Computed values

[r2SCAN+U] Li2CuCo(PO4)2 (P21/m, #11): mean Bader basin volume (Li) = 3.1 Å³, mean Bader basin volume (Cu) = 9.4 Å³, mean Bader basin volume (Co) = 9.6 Å³, mean Bader basin volume (P) = 2.8 Å³, mean Bader basin volume (O) = 13.8 Å³
[DFT (r2SCAN)] La3RhSn2 (Pnma): mean Bader basin volume (La) = 25.9 Å³, mean Bader basin volume (Rh) = 25.8 Å³, mean Bader basin volume (Sn) = 38.5 Å³
[DFT (r2SCAN)] SrHfZn4 (P6/mmm): mean Bader basin volume (Sr) = 21.1 Å³, mean Bader basin volume (Hf) = 15.8 Å³, mean Bader basin volume (Zn) = 21.4 Å³
[DFT (r2SCAN)] CsMoO2(NO3)3 (C2, #5): mean Bader basin volume (Cs) = 37.2 Å³, mean Bader basin volume (Mo) = 9.8 Å³, mean Bader basin volume (N) = 5.9 Å³, mean Bader basin volume (O) = 16.2 Å³
[DFT (r2SCAN)] La4Rh7Ga6 (Im-3m): mean Bader basin volume (La) = 19.9 Å³, mean Bader basin volume (Rh) = 20.4 Å³, mean Bader basin volume (Ga) = 16.6 Å³
[DFT (r2SCAN)] WCoSi (Pnma, #62): mean Bader basin volume (W) = 14.4 Å³, mean Bader basin volume (Co) = 11.3 Å³, mean Bader basin volume (Si) = 11.3 Å³
[DFT (r2SCAN)] Mg8CoGa2 (C2/m, #12): mean Bader basin volume (Mg) = 8.4 Å³, mean Bader basin volume (Co) = 54.5 Å³, mean Bader basin volume (Ga) = 47.3 Å³
[DFT (r2SCAN)] Lu2NS (P63/mmc): mean Bader basin volume (Lu) = 13.3 Å³, mean Bader basin volume (N) = 15.3 Å³, mean Bader basin volume (S) = 23.1 Å³
[DFT (r2SCAN)] Cu4CrTe4 (I-42m, #121): mean Bader basin volume (Cu) = 16.1 Å³, mean Bader basin volume (Cr) = 13.2 Å³, mean Bader basin volume (Te) = 33.2 Å³
[r2SCAN+rVV10] CsTl(SH)2 (I4/m, #87): mean Bader basin volume (Cs) = 33.9 Å³, mean Bader basin volume (Tl) = 32.5 Å³, mean Bader basin volume (H) = 6.6 Å³, mean Bader basin volume (S) = 30.3 Å³
[r2SCAN+rVV10] CsCu2I3 (Cmcm): mean Bader basin volume (Cs) = 40.1 Å³, mean Bader basin volume (Cu) = 15.0 Å³, mean Bader basin volume (I) = 44.4 Å³
[r2SCAN+rVV10] K2Pd3Te4 (Fmmm, #69): mean Bader basin volume (K) = 23.0 Å³, mean Bader basin volume (Pd) = 23.0 Å³, mean Bader basin volume (Te) = 36.8 Å³